1. ZnTe, doped with 10^17.9 cm⁻³ As, grown at 700 °C with anion share 0.5: HSE (33% exact exchange) defect energies in mass action log10 p (cm^-3) 17.76, base-10 logarithm of the compensating charge per cubic centimeter 12.16, supersaturation in energy terms -0.307 eV
2. 4H-SiC with aluminum doping of 10^16 cm⁻³ for a growth temperature of 1500 °C and an anion share of 1: our DFT code (r2SCAN) log10 p (cm^-3) 15.93, supersaturation in energy terms -2.03 eV
3. Ge:Ga ([Ga] = 10^20.12 cm⁻³) grown at 800 °C: VASP (PBEsol with hybrid band edges) log10 p (cm^-3) 20.12, base-10 logarithm of the equilibrium solubility in cm⁻³ 20.58, supersaturation in energy terms -0.314 eV
4. BAs, doped with 10^19.4 cm⁻³ Be, grown at 900 °C with anion share 0.5 and 10^−3 bar of hydrogen, annealed at 575 °C: our DFT code (r2SCAN) log10 p (cm^-3) 19.40, supersaturation in energy terms -0.0596 eV